According to r2SCAN+rVV10, Al(NMe2)3 adsorbed on Ir(111), with a quarter layer of O in fcc hollows (2×2) (molecularly adsorbed at 0.98 per nm²) (remark: not checked against measurements; counts from the monomer, though the vapour can be largely dimers) has an energy of adsorption, negative when adsorption is favorable of -3.55 eV. According to HSE06 hybrid DFT, V_O in a-Ga-Zn-O (Ga:Zn = 1:5) (150-atom supercell, sample 1, E<sub>F</sub> at the CBM, referenced to ½O<sub>2</sub>) (remark: a learned potential made the glass; not checked against measurements) has an E<sub>f</sub> + E<sub>m</sub> (lowest formation energy, long-range migration barrier), q = +2 of 4.22 eV.